{"compound": "gas-phase silyl group transfer between MoO2F2 and Si2Cl6 producing MoO2(SiCl3)F and SiCl3F", "method": "r2SCAN-D4//ωB97X-D3(BJ)", "remark": "not checked against measurements", "enthalpy barrier at 298 K with respect to the free reactants on the singlet potential energy surface [kJ/mol]": 186.8}
{"compound": "β-Si3N4(0001) with surface group densities of 6.0 nm⁻² for NH2 and 6.0 nm⁻² for NH", "system": "etch step (*N)HfF3 + HF(g) + H2O(g) → *NH + HfF4(g) + H2O(g) (HF breaking the last Hf-N back bond, with H2O as the proton's relay; once the site has reacted with 2 HF; Hf in place of the reacting Si atom; the site also has a dative bond to *NH2), 1.50 nm² surface cell", "method": "r2SCAN+rVV10", "vacuum-aligned HOMO level of the starting slab [eV]": -5.10, "vacuum-aligned LUMO level of the starting slab [eV]": -0.98, "E_HOMO of the reacted slab (E_vac = 0, any gas product removed) [eV]": -4.27, "lowest unoccupied energy level of the slab relative to vacuum after the reaction step and removal of any gaseous product [eV]": -0.56}
{"compound": "Ti on the Co site at the CSL interface between Si-terminated CoSi2(111) and Ru(0001)", "system": "areal solute density 1/0.86 nm⁻², commensurate 7:13 surface cells, θ = 5.2°, ε(Ru) = 2%, 2%", "method": "RPBE", "remark": "the same calculation in r2SCAN missed its lab check; an idealized interface, with no sites tried inside the Ru; the conductor would break within itself first", "Rice-Wang ΔW_sep per solute, solute retained on the cleaved Ru surface (< 0 embrittling) [eV]": 0.88}
{"compound": "bare amorphous HfO2 plus 10.0 HF/nm²", "system": "recoil ejection of H from the surface, H recoil perpendicular to and away from the surface, site 2.12 Å below the outermost atom, 1 H–F surface bond, cell area 1.19 nm², 0 K", "method": "PBEsol on r2SCAN geometries", "remark": "not checked against measurements; a learned potential made the glass", "rigid dissociation energy for loss of neutral H (no atoms relaxed) [eV]": 6.02}
{"compound": "single Ca atom on Se-deficient freestanding monolayer 1T-HfSe2, with a closest pair of Se atoms removed from the top and bottom surfaces", "method": "rev-vdW-DF2 on r2SCAN+rVV10 geometries", "remark": "the same calculation in r2SCAN+rVV10 missed its lab check; the empty opening is metastable", "E_ads at the most favorable site, referenced to the isolated atom, positive for binding [eV]": 2.76, "energy relative to an adatom on the pristine sheet at its deepest site [eV]": 0.47}
{"compound": "the aqueous oxidation of the Si-Sn bond of SiH3-SnH3 (a cluster model of SiGeSn) by H2O2", "system": "3 further explicit waters, etchant at 1 mol/L, a second alternative to the lowest path found, multistep oxidation", "method": "PBE0-D3(BJ)/SMD//B3LYP-D4", "remark": "this method missed its lab check", "ΔG‡(25 °C, largest rise from reactants or any earlier minimum) [kJ/mol]": 116.0}
{"compound": "wurtzite GaN", "space_group": "P63mc", "system": "Fe on Ga's site next to interstitial Be, charge +1, spin 2, about Cs symmetry, nucleus: Fe with 4 N at 1.93 to 2.19 Å and 1 Be at 2.24 Å, part of the defect and with the most spin", "method": "r2SCAN on HSE06 geometries", "remark": "transition-metal guests' couplings missed their lab check; the orbital term is left out, and may be large", "isotropic hyperfine constant a of iron-57 [MHz]": -2.24, "anisotropic ⁵⁷Fe hyperfine coupling constant b (A∥ = a + 2b) [MHz]": 4.92}
{"compound": "(001)-oriented anatase TiO2 after surface hydroxylation (4.7 × 10¹⁴ terminal OH groups/cm²)", "system": "Si atom (bonded to 3 O and C, and to O of the surface) of intact adsorbed Si(nPr)(OMe)3, θ = 0.78 nm⁻²", "method": "HSE06 ΔSCF on r2SCAN+rVV10 geometries", "remark": "its lab check passed, but had no case like this; the real surface's full reconstruction is left out", "binding energy Eb of the silicon 2p3/2 level with respect to the vacuum level of the surface without adsorbates (calibrated to one measured line) [eV]": 107.50}